[DD-RSH-CAM] Ir2O6W (No. 33), against: water: bandgap calculated with the DD-RSH-CAM functional = 1.18 eV